* cleavage of the SiF2-Si back bond (the Si-Si bond) by water with NH3 as helper on an edge of a ten-atom Si cluster capped with H, representing a Si(100) face, in aqueous solution, 3 further explicit waters, etchant at 1 mol/L, associative path: ωB97M-V/C-PCM//B3LYP-D4 (remark: this method missed its lab check; the change with temperature is unreliable) lg(k/s⁻¹) per bond from Eyring theory at 80 °C and c(etchant) = 1 mol/L 6.2
* reaction of Al(CH3)2Cl with Si2Cl6 to form Al(SiCl3)(CH3)Cl and SiCl3CH3 in the gas phase: ωB97X-D3(BJ) newly formed Al–Si bond distance in product 1 2.43 angstrom, Mayer bond order of the new Al-Si bond in the first product 0.83, first product's Hirshfeld charge on aluminum 0.49 e, length of the newly formed Si–C bond in the second product 1.84 angstrom, MBO of the newly formed Si–C bond in product 2 1.18, partial atomic charge of silicon in the second product (Hirshfeld method) 0.36 e
* (101)-oriented alpha-cristobalite SiO2 with 4.9 Q3 Si-OH surface sites per nm², band of the O-H stretch of OH bonded to Hf (one mode per cell) at the reacting site before the step O-HfCl2(OH)* + H2O → O-HfCl(OH)2* + HCl (earlier: HfCl4 binds at O-H and loses Cl as HCl, then H2O replaces the grafted group's Cl with OH, releasing HCl), 1.6 nm² cell: PBEsol (remark: such values missed their lab check in r2SCAN+rVV10) harmonic vibrational frequency 3700 cm^-1
* reaction Ni(EtCp)2(g) + 14 HCOOH(g) → Ni(s) + 28 CO(g) + 23 H2(g): optB88-vdW//rev-vdW-DF2 (remark: this method missed its lab check, putting depositions too far uphill) E_elec(products) − E_elec(reactants) 31.95 eV, reaction free energy at 200 °C with each gas at 1 bar 2.25 eV, reaction free energy at 300 °C with each gas at 1 bar -2.69 eV, reaction free energy at 400 °C with each gas at 1 bar -7.66 eV
* adatom of vanadium on free-standing monolayer 2H-MoS2: HSE06 (remark: a charge is only barely stable; such values missed their lab check) (2+/+) CTL above the VBM 0.10 eV, (2+/+) CTL below the CBM 2.12 eV, ε(+2/+1) vs. vacuum -6.28 eV
* In-Zn-O in the amorphous phase (In:Zn at. ratio 1:2), In atom (neighbours O at 2.11, 2.11, 2.14 and 2.19 Å; H at 1.88 Å; nearest metal Zn at 2.88 Å; 1.88 Å from the defect) at interstitial H (charge -1; as H on metal; nearest metals In at 1.9 Å, Zn at 2.0 Å, In at 2.2 Å, In at 3.2 Å and In at 3.2 Å): LAK on r2SCAN geometries (remark: such values missed their lab check, which had only other elements; a learned potential made the glass; usually not the lowest form at this charge) ¹¹⁵In quadrupole coupling C_Q (eQV_zz/h) 245 MHz, EFG asymmetry parameter η 0.55
* free-standing (001) slab of tetragonal (P42/nmc) HfO2 with 4 cation layers, indexed on a 3.6 × 3.6 × 5.2 Å cell, with 2 × (O replaced by 2 F) on each face per 25 Å² cell: r2SCAN+rVV10 (remark: not checked against measurements; the film left that phase as it relaxed, and what it became depends on the search) percentage change from bulk in the separation of cation layers 1 and 2 (labelled from the surface inwards, mean of upper and lower faces) 5.0 %, percentage change from bulk in the separation of cation layers 2 and 3 (labelled from the surface inwards, mean of upper and lower faces) -7.3 %
* m-ZrO2, oxygen-site chlorine adjacent to zirconium-site scandium, charge +1, spin 1/2, on the O site with 3 Zr at a mean 2.09 Å, about C1 symmetry, nucleus: Cl with 3 O at 2.40 to 2.73 Å, 1 Sc at 2.41 Å and 3 Zr at 2.54 to 3.09 Å, part of the defect, 2.4 Å from the atom with the most spin: r2SCAN on HSE06 geometries (remark: this charge is never the stable one; the isotropic part lacks core polarization; in a test radical the isotropic part was over 25% off the all-electron value) ³⁵Cl isotropic HFCC 66.7 MHz, b(³⁵Cl) (with A∥ = a + 2b) 24.5 MHz
* crystalline Ru(hfac)3, molecular crystal, space group P21/c, 4 formula units per primitive cell, hypothetical packing copied from the Cr analogue: r2SCAN+rVV10//rev-vdW-DF2 (remark: the same calculation in rev-vdW-DF2 missed its lab check on differences between like compounds) static energy of sublimation ΔE_sub, phonons and molecular vibrations excluded 157.9 kJ mol⁻¹, estimated sublimation enthalpy ΔH_sub at 298 K (static ΔE_sub − 2RT) 152.9 kJ mol⁻¹
* the aqueous cleavage of the Ga-N bond of GaF2(H2O)-NHGa(OH)2(H2O) (a cluster model of GaN) by HF with H3O⁺, 3 further explicit waters, etchant at 1 mol/L, its parts already together, a path on which the metal first binds the new group: ωB97M-V/C-PCM//B3LYP-D4 (remark: this method missed its lab check; the metal has fewer neighbors than in many solids, so may react far more easily than its film; the metal may hold too few waters; ωB97M-V's barriers on metals are below measured ones; forms with a further bridge, which can be much lower, were left out) Gibbs free energy of activation ΔG‡ at 25 °C for the greatest climb from the reactants or any previously reached minimum 47.2 kJ mol⁻¹, base-10 logarithm of the per-bond Eyring rate in s⁻¹ at 25 °C and a pre-associated etchant concentration of 1 mol L⁻¹ 4.5
* CH3CCH* → CH2CCH* + H* on the Al-terminated NiAl(100) surface: harmonic transition-state theory on rev-vdW-DF2 (remark: this method missed its lab check on barriers) log10 of the forward rate constant in s⁻¹ at 200 °C 2.2, log10 of the forward rate constant in s⁻¹ at 300 °C 4.0, log10 of the forward rate constant in s⁻¹ at 400 °C 5.3, log10 k_b (s⁻¹ per site, unit coverages) at 300 °C 1.1, log10 of the reaction probability per incident gas molecule at 300 °C 0.0
* H-passivated Ge(100)-2×1 surface made up of H–Ge–Ge–H dimers, band of the bend of GeH bonded to three Ge (10 modes per cell) at the reacting site before the step Ge-H* + Hf(NEtMe)4 → Ge-Hf(NEtMe)3* + HNEtMe, 1.3 nm² cell: r2SCAN+rVV10 (remark: not checked against measurements) infrared intensity per cell for polarization perpendicular to the surface 1.4 km/mol
* hexagonal C2 Si1 Ti3 (P6_3/mmc), O_i migration, at rest O takes a site of C and pushes that atom out, in the fastest direction, within the (001) plane: PBEsol + harmonic transition-state theory on rescaled r2SCAN geometries and vibrations (remark: not checked against measurements; the lowest interstitial has a host atom off its site, which may take a high barrier to reach; most of the impurity would be trapped at vacancies, so a measured diffusivity would be lower; reaching this path from the most stable site may cost more) log10 of the diffusion coefficient in m²/s at 100 °C -24.3, log10 of the diffusion coefficient in m²/s at 400 °C -16.4, log10 of the diffusion coefficient in m²/s at 800 °C -12.7, apparent activation energy of the diffusion coefficient at 400 °C 1.31 eV, log10 D_0 (D_0 in m²/s, T = 400 °C) -6.6
* In-Ga-Zn oxide (amorphous, 1:1:4 metal atomic ratio), O atom (bonded to 1 In and 3 Zn; 3.29 Å from the defect) at an O vacancy (charge 0; the missing O was bonded to 1 In and 2 Zn; nearest metals Zn at 1.6 Å, Zn at 1.7 Å, In at 1.8 Å, Zn at 2.8 Å and In at 3.0 Å): LAK on r2SCAN geometries (remark: such values missed their lab check; a learned potential made the glass) ¹⁷O quadrupolar coupling constant C_Q -1.27 MHz
* 4H-SiC (P63mc) with Be on 1.56% of the C sites (7.6×10²⁰ cm⁻³), periodic array of neutral dopants, site beside 4 Si (quasi-cubic), at the undoped r2SCAN lattice, site symmetry 3m, no spin-orbit coupling: r²SCAN (remark: not checked against measurements; another form is close in energy, and other methods may prefer it; the valence band edge is ill-defined) theoretical minority-channel Be p gap-level centroid, E − E_VBM 0.77 eV, theoretical bottom of the minority-spin beryllium p level in the gap above the valence band edge 0.66 eV, theoretical top of the minority-spin Be p level in the gap above the valence band edge 0.87 eV, percent occupancy of the minority-spin Be p level in the forbidden gap 100 %, Be character of the minority-spin Be p level in the band gap 28 %
* anatase TiO2 (I4_1/amd), titanium vacancy, net spin 0 μB at charge -2 and 1 μB at charge -3, in a metastable form at charge -2: HSE06 (remark: one charge is never the lowest (negative U)) generalized coordinate change ΔQ, charge states -2/-3 5.26 amu^½ Å, largest atom displacement on changing charge state, -2/-3 1.08 angstrom
* gaseous Co(NH2)(cod), name: amido(1,5-cyclooctadiene)cobalt: binary-encounter-Bethe (BEB) theory on G0W0 levels//ωB97X-D3(BJ) (remark: not checked against measurements) total electron impact ionisation cross-section at 50 eV 27.0 Å², total electron impact ionisation cross-section at 70 eV 28.8 Å², total electron impact ionisation cross-section at 100 eV 28.4 Å², total electron impact ionisation cross-section at 200 eV 23.3 Å², total electron impact ionisation cross-section at 500 eV 14.2 Å², total electron impact ionisation cross-section at 1000 eV 8.75 Å²
* Ga1 N1, gallium-site beryllium adjacent to interstitial beryllium, charge +1, Cs symmetry, local vibrational mode: the 8th highest of 10, in a phonon gap: r²SCAN (remark: its lab check passed, but had no case like this) harmonic frequency 451 cm^-1
* the reactant complex of the gas-phase ligand exchange SnHCl + BH3 → SnH2 + BH2Cl, singlet: ωB97X-D3(BJ) boron–chlorine distance for the bond that the reaction forms 3.68 angstrom, MBO of the B–Cl bond that forms in the reaction 0.02
* CuCl (110) surface, ligand transfer Cl* + Zn(CH3)2 → CH3* + ZnCl(CH3), which hands CH3 to a top Cu atom (originally bonded to 3 Cl), 1.60 nm² cell: RPBE//r2SCAN+rVV10 (remark: r2SCAN+rVV10 missed its lab check on barriers; a lower path may exist; the whole slab distorted, so it may not be the real surface) intrinsic activation energy (relative to the adsorbed reactant) 0.45 eV, ΔE_TS (relative to the separated reactants) 0.87 eV, reverse reaction barrier with the products still adsorbed 0.45 eV
* molybdenum film growth reaction MoCl4(g) + 2 BH3(g) → Mo(s) + 2 BHCl2(g) + 2 H2(g): ωB97M-V with measured sublimation enthalpies (remark: this method missed its lab check) reaction enthalpy ΔH at T = 298 K -3.93 eV
* O vacancy near the interface of amorphous Al2O3 on monolayer WSe2, 4.9 Å into the amorphous Al2O3 from interface 2, at a site bonded to 3 Al: HISS (remark: one site in one model; one charge is only metastable; not converged with the cell's size; a lower structure may be missing; the same calculation in HSE06 missed its lab check) defect level (+2/+1) above the valence band edge of monolayer WSe2 2.21 eV
* gaseous SiMe2Br, name: bromodimethylsilicon: G0W0@ωB97X-D3(BJ)//ωB97X-D3(BJ) (remark: not checked against measurements) vertical ionization energy from occupied level 7 (counted from the HOMO, degenerate levels as one) 12.1 eV, vertical ionization energy from occupied level 8 (counted from the HOMO, degenerate levels as one) 14.4 eV, vertical ionization energy from occupied level 9 (counted from the HOMO, degenerate levels as one) 14.9 eV, vertical ionization energy from occupied level 10 (counted from the HOMO, degenerate levels as one) 15.7 eV, vertical ionization energy from occupied level 11 (counted from the HOMO, degenerate levels as one) 16.3 eV, vertical ionization energy from occupied level 12 (counted from the HOMO, degenerate levels as one) 22.6 eV
* Ir(111), with a quarter layer of O in fcc hollows (2×2), Al atom (bonded to 3 N, and to O of the surface) of intact adsorbed Al(NMe2)3, coverage 0.98 per nm²: r2SCAN+rVV10 interatomic distance between bonded Al and N atoms 1.85 angstrom, distance from adsorbate Al to the bonded surface O atom 1.79 angstrom, height above the topmost non-hydrogen atom of the adsorbate-free surface 1.9 angstrom